## monoclinic Ge7SSe2Te4 (space group Cm, No. 8), point defect Bi_Te (site 2 of 4), 1 out of 12
DFT-HSE06 results
calculated widest gap near the Fermi level: 0.471 eV
calculated gap between filled and empty levels: 0.000 eV

## molybdenum trioxide-II (space group P21/m, No. 11), point defect Fe_Mo, 1 out of 8
DFT-HSE06 results
calculated widest gap near the Fermi level: 2.336 eV
calculated gap between filled and empty levels: 2.336 eV
net spin moment of the cell: 4 μB
largest spin moment on one atom: 4.026 μB
lab value: undoped MoO3 (Pnma): band gap 2.9 eV (direct)

## monoclinic potassium hexafluorozirconate (space group C2/c, No. 15), point defect Cl_F (5-fold site), 1 out of 24
WC results
calculated widest gap near the Fermi level: 4.867 eV
calculated gap between filled and empty levels: 4.867 eV

## tetragonal barium titanate, point defect Sc_Ba, 1 out of 8
DFT-r2SCAN results
calculated widest gap near the Fermi level: 2.727 eV
calculated gap between filled and empty levels: 0.000 eV
lab value: BaTiO3 (P4mm): band gap 3.3 eV (n-type)

## trigonal CdHgZnTe3 (space group P3m1, No. 156), neutral point defect V_Te (site 6 of 6), 36-atom host supercell
HISS results
calculated widest gap near the Fermi level: 1.022 eV
calculated gap between filled and empty levels: 1.022 eV

## rhombohedral Y2MnSnO6 (space group R3, No. 146), neutral point defect V_O (site 2 of 2), 40-atom host supercell
DD-r2SCANH results
calculated widest gap near the Fermi level: 3.362 eV
calculated gap between filled and empty levels: 3.362 eV
net spin moment of the cell: 20 μB
largest spin moment on one atom: 4.584 μB

## hexagonal KMnCO3F (space group P-6c2, No. 188), neutral point defect V_K, 42-atom host supercell
r2SCAN+rVV10 results
remark: not the ground state
calculated widest gap near the Fermi level: 2.737 eV
calculated gap between filled and empty levels: 0.000 eV

## rhombohedral CsRbSn2O3 (space group R-3m, No. 166), neutral point defect V_Sn, 28-atom host supercell
DFT-HSE06 results
remark: doubtful: the moment doesn't fit the electron count, so bands are partly filled on this k-mesh
calculated widest gap near the Fermi level: 1.861 eV
calculated gap between filled and empty levels: 0.000 eV
net spin moment of the cell: 1.75 μB
largest spin moment on one atom: 0.119 μB

## LiLa2FeO6 (space group R-3), S substituting for O, 16.7% S
r2SCAN+rVV10 results
remark: not the ground state
calculated widest gap near the Fermi level: 0.634 eV
calculated gap between filled and empty levels: 0.634 eV

## hexagonal perovskite barium nickelate, point defect Ir_Ni, 1 out of 6
evGW0@r2SCAN results
calculated widest gap near the Fermi level: 1.591 eV
calculated gap between filled and empty levels: 1.591 eV

## Sr3GeO (space group Pnma)
DFT-HSE06 results
calculated widest gap near the Fermi level: 0.836 eV
calculated gap between filled and empty levels: 0.836 eV

## trigonal InGaAlN3 (space group P3m1, No. 156), neutral point defect Al_Ga, 24-atom host supercell
DFT-r2SCAN results
calculated widest gap near the Fermi level: 1.288 eV
calculated gap between filled and empty levels: 1.288 eV